[RPBE//rev-vdW-DF2] the reaction CH3OH* → CH2OH* + H* on Co/Si-terminated CoSi(100): activation barrier from the adsorbed reactant = 1.03 eV, energy of the transition state relative to the gas-phase reactant = 0.76 eV
[rev-vdW-DF2] surface reaction cyclo[CCH(O)CHCHCHCH](ads) → cyclo[CCCH(O)CHCHCH](ads) + H(ads) on Rh(211) (remark: this method missed its lab check): activation barrier from the adsorbed reactant = 0.61 eV
[optB88-vdW//rev-vdW-DF2] SiCl3F(a) → SiCl3(a) + F(a) on NiSi(111)-Ni/Si (remark: the same calculation in rev-vdW-DF2 missed its lab check; the path may rise further; only an estimate, as no saddle converged): activation barrier from the adsorbed reactant = 1.07 eV, energy of the transition state relative to the gas-phase reactant = 0.57 eV
[r²SCAN+rVV10//rev-vdW-DF2] CH2NH(a) → CH2N(a) + H(a) on NiAl(110)-Al/Ni (remark: the same calculation in rev-vdW-DF2 missed its lab check): activation barrier from the adsorbed reactant = 0.96 eV, energy of the transition state relative to the gas-phase reactant = -0.43 eV
[RPBE//rev-vdW-DF2] the reaction BH2N(C(CH3)(NCH3))(CH3)* → Me-amd* + BH2* on Ni(111), Me-amd: N,N'-dimethylacetamidinate: activation barrier from the adsorbed reactant = 0.82 eV, energy of the transition state relative to the gas-phase reactant = 0.31 eV
[optB88-vdW//rev-vdW-DF2] fragmentation of surface-bound SiCl2CH3 into CH3 and SiCl2 adsorbates on ZrSi2(021) (Si as the terminating layer, unit cell edges c < a < b) (remark: the same calculation in rev-vdW-DF2 missed its lab check): activation barrier from the adsorbed reactant = 1.69 eV
[rev-vdW-DF2] dissociation of Al(N(CH3)2)3F* into Al(N(CH3)2)2F* and N(CH3)2* on Al/Ir-terminated IrAl(110) (remark: this method missed its lab check): activation barrier from the adsorbed reactant = 0.42 eV
[RPBE//rev-vdW-DF2] reaction Ru(cymene)(tmm)* → Ru(CH2C(CH)CH2)(cymene)* + H* on Ru(0001) precovered with 5.0 H per nm², 1.59 nm² cell, cymene: p-cymene, tmm: trimethylenemethane (remark: the search may have missed a lower arrangement of the layer; the reactant is unbound in this method, so this means little): activation barrier from the adsorbed reactant = 0.01 eV
[RPBE//rev-vdW-DF2] the reaction CH3NH* → CH3* + NH* on Si-terminated Mo5Si3(110): activation barrier from the adsorbed reactant = 2.49 eV
[optB88-vdW//rev-vdW-DF2] Ir(CH3C(O)CC(CH3)O)* → Ir* + CH3C(O)CC(CH3)O* on Ir(111) (remark: the same calculation in rev-vdW-DF2 missed its lab check): activation barrier from the adsorbed reactant = 0.83 eV
[r²SCAN+rVV10//rev-vdW-DF2] the reaction CH2CC* → CH2C* + C* on Ru/Si-terminated CsCl-type RuSi(110) (remark: the same calculation in rev-vdW-DF2 missed its lab check): activation barrier from the adsorbed reactant = 1.40 eV
[RPBE//rev-vdW-DF2] I-transfer step from adsorbed WI3 to the W(110) surface, WI3* → WI2* + I* (remark: a bond is so stretched that an adsorbate may be little more than its pieces): activation barrier from the adsorbed reactant = 0.27 eV
[r²SCAN+rVV10//rev-vdW-DF2] elementary step *CHNH → *CNH + *H over Sc/Si-terminated ScSi(010) (lattice parameters ordered c < a < b) (remark: the same calculation in rev-vdW-DF2 missed its lab check): activation barrier from the adsorbed reactant = 0.94 eV
[optB88-vdW//rev-vdW-DF2] AlH2Cl(a) → AlHCl(a) + H(a) on RhAl(110)-Al/Rh (remark: the same calculation in rev-vdW-DF2 missed its lab check; an earlier saddle may be higher): activation barrier from the adsorbed reactant = 0.02 eV, energy of the transition state relative to the gas-phase reactant = -2.92 eV
[rev-vdW-DF2] the reaction Al(CH3)2Br* → Al(CH3)Br* + CH3* on Mo(111) (remark: this method missed its lab check): activation barrier from the adsorbed reactant = 0.49 eV, energy of the transition state relative to the gas-phase reactant = -2.87 eV
[RPBE//rev-vdW-DF2] elementary step SiBr3I* + * → SiBr2I* + Br* on tetragonal MoSi2(112) with Si termination (remark: an adsorbate has partly split; the reactant is unbound in this method, so this means little; the top lies below the separated reactants or products): activation barrier from the adsorbed reactant = -0.01 eV
[rev-vdW-DF2] CH3N(CH2)CH3(a) → CH3N(CH)CH3(a) + H(a) on CoAl(110)-Al/Co (remark: this method missed its lab check): activation barrier from the adsorbed reactant = 0.23 eV
[optB88-vdW//rev-vdW-DF2] the reaction CH3OH* → CH2OH* + H* on Co(0001) (remark: the same calculation in rev-vdW-DF2 missed its lab check): activation barrier from the adsorbed reactant = 0.97 eV, energy of the transition state relative to the gas-phase reactant = 0.35 eV
[r²SCAN+rVV10//rev-vdW-DF2] splitting of Ti(C2H4)Cl3* into TiCl3* and C2H4* on the Al3Ti(110) surface with aluminum as the outermost layer (remark: the same calculation in rev-vdW-DF2 missed its lab check): activation barrier from the adsorbed reactant = 0.70 eV
[r²SCAN+rVV10//rev-vdW-DF2] H transfer from adsorbed CpH to the Al-terminated RuAl(100) surface to leave adsorbed Cp (remark: the same calculation in rev-vdW-DF2 missed its lab check): activation barrier from the adsorbed reactant = 0.90 eV, energy of the transition state relative to the gas-phase reactant = -0.53 eV
[optB88-vdW//rev-vdW-DF2] the reaction TiNF* → TiF* + N* on N/Ti-terminated TiN(100) (remark: the same calculation in rev-vdW-DF2 missed its lab check): activation barrier from the adsorbed reactant = 3.14 eV
[optB88-vdW//rev-vdW-DF2] surface reaction H2* → 2 H* over the Si-terminated (10-12) plane of TaSi2 (remark: the same calculation in rev-vdW-DF2 missed its lab check; DFT didn't follow the whole path): activation barrier from the adsorbed reactant = 0.60 eV, energy of the transition state relative to the gas-phase reactant = 0.53 eV
[r²SCAN+rVV10//rev-vdW-DF2] H-transfer step from adsorbed BH2 to the Cu(111) surface, BH2* → BH* + H* (remark: the same calculation in rev-vdW-DF2 missed its lab check): activation barrier from the adsorbed reactant = 0.50 eV
[r²SCAN+rVV10//rev-vdW-DF2] dissociation of SiBrCl2* into SiBrCl* and Cl* on the Si-terminated TiSi(210) surface (lattice parameters b < c < a) (remark: the same calculation in rev-vdW-DF2 missed its lab check): activation barrier from the adsorbed reactant = 0.18 eV
[rev-vdW-DF2] the reaction SiH2* → SiH* + H* on Si-terminated PtSi(011) (axes b < a < c) (remark: this method missed its lab check): activation barrier from the adsorbed reactant = 0.61 eV
[RPBE//rev-vdW-DF2] the reaction TaCpN* → TaN* + (Cp)* on N-terminated ε-TaN(10-11): activation barrier from the adsorbed reactant = 2.93 eV
[r²SCAN+rVV10//rev-vdW-DF2] dissociation of adsorbed CH3CH into adsorbed CH3 and CH on the Si-terminated (112) surface of tetragonal WSi2 (remark: the same calculation in rev-vdW-DF2 missed its lab check; the surface itself rearranges): activation barrier from the adsorbed reactant = 1.94 eV
[r²SCAN+rVV10//rev-vdW-DF2] Ir(CH2CHCH2)3* → Ir(CH2CHCH2)2* + CH2CHCH2* on Si-terminated IrSi(011) (b < a < c) (remark: the same calculation in rev-vdW-DF2 missed its lab check; the barrier may be far too high, as the path may not begin at the reactant's lowest pose; DFT didn't follow the whole path): activation barrier from the adsorbed reactant = 0.71 eV, energy of the transition state relative to the gas-phase reactant = -1.92 eV
[optB88-vdW//rev-vdW-DF2] reaction Hdmap* → dmap* + H* on Si-terminated NiSi2(111), Hdmap: 1-dimethylamino-2-propanol, dmap: 1-dimethylamino-2-propoxide (remark: the same calculation in rev-vdW-DF2 missed its lab check): activation barrier from the adsorbed reactant = 0.53 eV, energy of the transition state relative to the gas-phase reactant = -0.61 eV
[RPBE//rev-vdW-DF2] reaction Mo((CH3)3CN)(NH3)* → Mo((CH3)3CN)(NH2)* + H* on Mo/N-terminated β-Mo2N(001) (remark: the program warned about an electronic state): activation barrier from the adsorbed reactant = 0.39 eV
[optB88-vdW//rev-vdW-DF2] the reaction SiHI* → SiI* + H* on Si-terminated Mo3Si(110) (remark: the same calculation in rev-vdW-DF2 missed its lab check; the top lies below the separated reactants or products): activation barrier from the adsorbed reactant = 0.29 eV
[optB88-vdW//rev-vdW-DF2] cleavage of one Al–Br bond in adsorbed Al(CH3CH(CH2)CH3)Br2 to give adsorbed Al(CH3CH(CH2)CH3)Br and Br on Al-terminated Al3Ta(110) (remark: the same calculation in rev-vdW-DF2 missed its lab check; the top lies below the separated reactants or products): activation barrier from the adsorbed reactant = 0.35 eV, energy of the transition state relative to the gas-phase reactant = -1.90 eV